DFT results

Compound, Space group, Case, Method, Minimum surface energy among terminations of the (210) plane [J m⁻²]
ScPdSi, Pnma, face: (2 1 0), r2SCAN+rVV10, 1.79